a-Ge3Te2Se5 by r2SCAN+rVV10 (remark: a learned potential made the glass) -> Born effective charge averaged over Ge atoms 2.36 e, Born effective charge averaged over Se atoms -1.33 e, Born effective charge averaged over Te atoms -0.24 e
a-GeSeS (atomic ratio Ge:Se:S = 15:35:50) by r2SCAN+rVV10 (remark: a learned potential made the glass) -> Born effective charge averaged over Ge atoms 2.46 e, Born effective charge averaged over S atoms -0.64 e, Born effective charge averaged over Se atoms -0.12 e
a-Hf18Ti15.3O66.7 by r2SCAN+rVV10 (remark: a learned potential made the glass) -> Born effective charge averaged over Hf atoms 5.27 e, Born effective charge averaged over O atoms -2.55 e, Born effective charge averaged over Ti atoms 4.90 e
amorphous Sn65In29W6 oxide by r2SCAN+rVV10 (remark: a learned potential made the glass) -> Born effective charge averaged over In atoms 3.44 e, Born effective charge averaged over O atoms -2.11 e, Born effective charge averaged over Sn atoms 4.13 e, Born effective charge averaged over W atoms 5.75 e
a-Al14.8Sn14.8In7.4O63 by r2SCAN+rVV10 (remark: a learned potential made the glass) -> Born effective charge averaged over Al atoms 2.92 e, Born effective charge averaged over In atoms 3.28 e, Born effective charge averaged over O atoms -2.01 e, Born effective charge averaged over Sn atoms 3.97 e
a-Ti16Nb12.2Si3.1O68.7 by r2SCAN+rVV10 (remark: a learned potential made the glass) -> Born effective charge averaged over Nb atoms 6.25 e, Born effective charge averaged over O atoms -2.50 e, Born effective charge averaged over Si atoms 4.22 e, Born effective charge averaged over Ti atoms 5.24 e
a-In13.9Sn13.9Mg11.9O60.4 by r2SCAN+rVV10 (remark: a learned potential made the glass) -> Born effective charge averaged over In atoms 3.23 e, Born effective charge averaged over Mg atoms 2.09 e, Born effective charge averaged over O atoms -2.06 e, Born effective charge averaged over Sn atoms 3.91 e
a-Na–O–K–Ba–Al–P (4.7 at.% Na, 63.9 at.% O, 5.3 at.% K, 3.1 at.% Ba, 1.7 at.% Al and 21.3 at.% P) by r2SCAN+rVV10 (remark: a learned potential made the glass) -> Born effective charge averaged over Al atoms 2.93 e, Born effective charge averaged over Ba atoms 2.65 e, Born effective charge averaged over K atoms 1.22 e, Born effective charge averaged over Na atoms 1.13 e, Born effective charge averaged over O atoms -1.50 e, Born effective charge averaged over P atoms 3.33 e
a-Nb15.4Ti15.4O69.2 by r2SCAN+rVV10 (remark: a learned potential made the glass) -> Born effective charge averaged over Nb atoms 6.38 e, Born effective charge averaged over O atoms -2.63 e, Born effective charge averaged over Ti atoms 5.37 e
a-La18.9Hf15.1Pb3.8O62.3 by r2SCAN+rVV10 (remark: a learned potential made the glass) -> Born effective charge averaged over Hf atoms 4.83 e, Born effective charge averaged over La atoms 4.19 e, Born effective charge averaged over O atoms -2.62 e, Born effective charge averaged over Pb atoms 2.90 e
a-As3S7 by r2SCAN+rVV10 (remark: a learned potential made the glass) -> Born effective charge averaged over As atoms 1.80 e, Born effective charge averaged over S atoms -0.77 e
a-Ga17.9In14.3Sn4.4Zn3.2O60.2 by r2SCAN+rVV10 (remark: a learned potential made the glass) -> Born effective charge averaged over Ga atoms 2.96 e, Born effective charge averaged over In atoms 3.27 e, Born effective charge averaged over O atoms -2.06 e, Born effective charge averaged over Sn atoms 3.95 e, Born effective charge averaged over Zn atoms 2.17 e
amorphous In71W16Mg13 oxide by r2SCAN+rVV10 (remark: a learned potential made the glass) -> Born effective charge averaged over In atoms 3.33 e, Born effective charge averaged over Mg atoms 2.19 e, Born effective charge averaged over O atoms -2.14 e, Born effective charge averaged over W atoms 5.69 e
a-Hf17.5Si8.4Ba5.3Ti3.9O64.9 by r2SCAN+rVV10 (remark: a learned potential made the glass) -> Born effective charge averaged over Ba atoms 2.81 e, Born effective charge averaged over Hf atoms 4.74 e, Born effective charge averaged over O atoms -2.21 e, Born effective charge averaged over Si atoms 3.45 e, Born effective charge averaged over Ti atoms 4.38 e
amorphous Ta62Hf17Ge11Si10 oxide by r2SCAN+rVV10 (remark: a learned potential made the glass) -> Born effective charge averaged over Ge atoms 3.77 e, Born effective charge averaged over Hf atoms 5.19 e, Born effective charge averaged over O atoms -2.29 e, Born effective charge averaged over Si atoms 3.86 e, Born effective charge averaged over Ta atoms 5.83 e
an amorphous solid of 5.0% Ga, 20.0% Ge, 75.0% Se by atoms by r2SCAN+rVV10 (remark: a learned potential made the glass) -> Born effective charge averaged over Ga atoms 2.22 e, Born effective charge averaged over Ge atoms 2.43 e, Born effective charge averaged over Se atoms -0.78 e